crystal  space group  method  hole conductivity effective mass (directional harmonic mean) [mₑ]
Al4SnSiTe2  I-4  r²SCAN  0.244